## a-HfO₂ slab with 6.7 surface OH per nm², reaction [C4H9S]* + MoO2Cl2 → Cl* + [C4H9S]MoO2Cl at a full inhibitor layer of butanethiol (bound by BuSH + OH* → C4H9S* + H2O; 3.3 per nm²), 1.19 nm² supercell, gas pressure 10 Pa
transition-state theory on optB88-vdW//r2SCAN+rVV10 results
remark: not checked against measurements; from a constrained structure, not a true saddle; one patch of a glass that a learned potential made; the constraint may raise the top; the products lie above the transition state; with estimated vibrations
Arrhenius E_a of the reaction from the adsorbed state at 400 °C: 0.59 eV
log10 of the rate constant from the adsorbed state in s⁻¹ at 400 °C: 8.8
log10 of the fraction of impinging molecules that react at 400 °C: -0.5

## amorphous SiO2 with 4.1 OH per nm², reaction C2H3O2* + H2O → AcOH + OH* at a full inhibitor layer of acetic acid (bound by AcOH + OH* → C2H3O2* + H2O; 3.4 per nm²), 1.45 nm² cell, gas at 10 Pa
transition-state theory on optB88-vdW//r2SCAN+rVV10 results
remark: r2SCAN+rVV10 missed its lab check on layers' densities and losses; one patch of a glass that a learned potential made; the saddle covers only part of the step; the slab has a lower form
Arrhenius E_a of the reaction from the adsorbed state at 250 °C: 0.50 eV
log10 of the rate constant from the adsorbed state in s⁻¹ at 250 °C: 6.8
decadic logarithm of the reverse reaction rate constant, k in s⁻¹, at 250 °C: 6.7
log10 of the fraction of impinging molecules that react at 250 °C: -4.5

## bare W(110), reaction MoCp2H2 → C10H11Mo* + H* (by C-H scission; MoCp2H2 = bis(cyclopentadienyl)dihydridomolybdenum) at a full inhibitor layer of acetylacetone (enol) (bound by Hacac → C5H7O2* + ½ H2; 2.7 per nm²), 1.48 nm² cell, gas at 10 Pa
transition-state theory on r2SCAN+rVV10 results
remark: not checked against measurements; the inhibitors move aside, over an unknown barrier; with estimated vibrations
Arrhenius E_a of the reaction from the adsorbed state at 250 °C: 2.37 eV
log10 of the first-order pre-exponential factor for reaction of the adsorbed species in s⁻¹ at 250 °C: 12.0
log10 of the rate constant from the adsorbed state in s⁻¹ at 250 °C: -10.8
decadic logarithm of the reverse reaction rate constant, k in s⁻¹, at 250 °C: 5.9
log10 of the fraction of impinging molecules that react at 250 °C: -23.4

## amorphous TiO2 with 4.1 OH per nm², reaction C5H7O2* + H2O → Hacac + OH* at a full inhibitor layer of acetylacetone (enol) (bound by Hacac + OH* → C5H7O2* + H2O; 2.0 per nm²), 1.46 nm² cell, gas at 10 Pa
transition-state theory on r2SCAN+rVV10 results
remark: this method missed its lab check on layers' densities and losses; one patch of a glass that a learned potential made
Arrhenius E_a of the reaction from the adsorbed state at 250 °C: 0.68 eV
log10 of the first-order pre-exponential factor for reaction of the adsorbed species in s⁻¹ at 250 °C: 12.1
log10 of the rate constant from the adsorbed state in s⁻¹ at 250 °C: 5.5
decadic logarithm of the reverse reaction rate constant, k in s⁻¹, at 250 °C: 11.9
Arrhenius activation energy for product desorption into the gas phase at 250 °C: 0.73 eV
log10 of the pre-exponential of the product desorption step in s⁻¹ at 250 °C: 18.4

## amorphous Al2O3 with 7.2 OH per nm², reaction O-H* + WCl5 → O-WCl4* + HCl, 1.11 nm² cell, gas at 10 Pa
transition-state theory on HSE06-D3(BJ)//r2SCAN+rVV10 results
remark: r2SCAN+rVV10 missed its lab check on sticking probabilities; a lower path may exist; includes a surface proton's move; one patch of a glass that a learned potential made; the adsorbed molecule has a nearly broken bond; the slab has a lower form; with estimated vibrations
Arrhenius E_a of the reaction from the adsorbed state at 250 °C: 0.90 eV
log10 of the rate constant from the adsorbed state in s⁻¹ at 250 °C: 5.0

## bare (111) face of copper, reaction benzaldehyde → C7H5O* + H* (by C-H scission), 0.88 nm² supercell, gas pressure 10 Pa
transition-state theory on r2SCAN+rVV10 results
remark: this method missed its lab check on sticking probabilities
Arrhenius E_a of the reaction from the adsorbed state at 250 °C: 0.99 eV
log10 of the first-order pre-exponential factor for reaction of the adsorbed species in s⁻¹ at 250 °C: 14.1
log10 of the rate constant from the adsorbed state in s⁻¹ at 250 °C: 4.5
decadic logarithm of the reverse reaction rate constant, k in s⁻¹, at 250 °C: 8.8
log10 of the fraction of impinging molecules that react at 250 °C: -3.0

## a-Si₃N₄ slab terminated by NH₂ (4.3 nm⁻²) and NH (4.3 nm⁻²), reaction NH2* + AcOH → OAc* + NH3 (AcOH = acetic acid), 1.16 nm² supercell, gas pressure 10 Pa
transition-state theory on optB88-vdW//r2SCAN+rVV10 results
remark: r2SCAN+rVV10 missed its lab check on sticking probabilities; an unconfirmed saddle; its edge-sharing tetrahedra may be unusually reactive; one patch of a glass that a learned potential made; the slab has a lower form; with estimated vibrations
Arrhenius E_a of the reaction from the adsorbed state at 250 °C: 0.82 eV
log10 of the rate constant from the adsorbed state in s⁻¹ at 250 °C: 5.4
decadic logarithm of the reverse reaction rate constant, k in s⁻¹, at 250 °C: 4.5
log10 of the fraction of impinging molecules that react at 250 °C: -3.4

## bare TiN(100) slab, reaction SiH2I2 → SiH2I* + I* at a full inhibitor layer of butanethiol (bound by BuSH → C4H9S* + ½ H2; 5.6 per nm²), less one molecule per cell,, 1.78 nm² supercell, gas pressure 10 Pa
transition-state theory on optB88-vdW//r2SCAN+rVV10 results
remark: not checked against measurements; from a constrained structure, not a true saddle; the reference layer relaxed to a lower form; the top may be a constrained point on the way into the layer; with estimated vibrations
Arrhenius E_a of the reaction from the adsorbed state at 400 °C: 0.50 eV
log10 of the rate constant from the adsorbed state in s⁻¹ at 400 °C: 8.5
decadic logarithm of the reverse reaction rate constant, k in s⁻¹, at 400 °C: 7.8
lg(r_f / s⁻¹) per site, reverse reaction excluded, T = 400 °C: -1.3